| Compound | Space group | System | Functional | Remark | Result |
|---|---|---|---|---|---|
| Sb$_2$OF$_8$ | C2/c | - | HSE06 | - | calculated smallest direct band-gap energy E$_g$,dir 4.95 eV |
| SrCrZr$_7$O$_{16}$ | P1 | - | r²SCAN0 | the magnetic order is undecided | magnetic moment 0.16 Bohr magnetons per atom |
| orthorhombic InVO$_4$ | - | - | r2SCAN | - | magnetic moment 0.00 Bohr magnetons per atom |
| ordered Sc$_{0.25}$Al$_{0.75}$N | Amm2 | Pd substituting for Sc | the study of a defect (r²SCAN, against HSE06's band edges) | - | defect formation energy at mid-gap under the most favorable growth conditions 3.43 eV |
| ScTiN$_2$(01$\bar{1}$8) | R$\bar{3}$m | - | r2SCAN | - | surface energy σ 1.40 J m⁻² |
| Sc$_3$AsTe$_3$ | P2$_1$/m | - | r²SCAN+rVV10 | - | mass per unit volume 5.28 g/cc; energy relative to competing phases 48 meV/atom; atomisation energy per atom 4.76 eV atom⁻¹; density of states at the Fermi energy 0.11 per eV per atom |
| FeBeB | Cmcm | - | r2SCAN | - | bulk elastic modulus 187 GPa |
| ordered Ge$_{0.5}$Si$_{0.5}$O$_2$ | P3$_1$21 | neutral vacant O site | r2SCAN | - | change in net magnetic moment per vacancy 0.00 μB |
| TiV2O4 | Cmmm | neutral O vacancy, O-rich | r²SCAN+U | - | E$_{form}$ 5.98 eV |
| CuCdAlTe$_3$ | Cm | - | derived from a search for surface states (r²SCAN) | - | surface-to-bulk band gap ratio (semilocal DFT) 100 % |
| NiSn(BO$_3$)$_2$ | R$\bar{3}$ | - | r2SCAN | - | G 92 GPa; E 236 GPa |
| K$_3$Au$_4$ | Cmcm | - | r2SCAN | - | magnetic moment 0.00 Bohr magnetons per atom |
| YMnW$_2$O$_8$ | Pc | - | r²SCAN+U | - | mass per unit volume 7.30 g/cc; energy relative to competing phases 29 meV/atom |
| K$_2$LiInAs$_2$ | Cmce | - | r²SCAN+rVV10 | - | magnetic moment 0.00 Bohr magnetons per atom |
| Lu$_3$HgN | Pm$\bar{3}$m | - | r2SCAN | - | mass per unit volume 12.31 g/cc; energy relative to competing phases 16 meV/atom; atomisation energy per atom 4.75 eV atom⁻¹; density of states at the Fermi energy 0.09 per eV per atom |
| BaSi$_2$B$_2$O$_8$ | Pnma | - | r2SCAN | - | mass per unit volume 3.75 g/cc; energy relative to competing phases -14 meV/atom; atomisation energy per atom 6.57 eV atom⁻¹ |
| Bi$_2$NiO$_6$ | P4$_2$/mnm | start: HSE06 | G₀W₀@HSE06 | - | bandgap from single-shot GW on top of HSE06 0.67 eV; spin-conserving E$_g$^dir (G0W0/HSE06) 0.7 eV; CBM exchange splitting (G0W0, HSE06 starting point) 0.00 eV; splitting between majority- and minority-spin valence band edges in HSE06-based G0W0 0.00 eV |
| PdZnIn(130) | Cmcm | - | r2SCAN | on (130), O next to In and Zn, H to Pd and Zn | final-state energy for H$_2$O dissociation onto adjacent sites (r2SCAN) -0.25 eV |
| TlAs | P4/nmm | - | r²SCAN+rVV10 | - | mass per unit volume 9.27 g/cc; energy relative to competing phases 279 meV/atom; atomisation energy per atom 2.45 eV atom⁻¹; density of states at the Fermi energy 0.32 per eV per atom |
| Sr$_5$LaO$_6$(11$\bar{1}$) | C2/m | - | r2SCAN | - | surface energy σ 0.59 J m⁻² |
| Y$_4$Zr$_3$O$_{12}$ | P$\bar{1}$ | - | r2SCAN | - | optical dielectric constant calculated with r2SCAN 4.21 |
| Ru$_2$B$_3$ | P6$_3$/mmc | - | LDA | - | bulk elastic modulus 337 GPa |
| Mg$_3$In$_2$S$_6$ | C2/m | - | DD-r²SCANH with spin-orbit coupling | - | calculated energy gap 2.71 eV |
| GdV$_3$O$_9$(10$\bar{1}$) | C2/c | - | HSE06, as a correction to r²SCAN+rVV10 | a learned potential puts a cut that couldn't be used 0.07 J/m² lower | HSE06 depth of the valence band maximum below the vacuum level 9.83 eV; hybrid-functional (HSE06) electron affinity at the most stable facet 5.59 eV |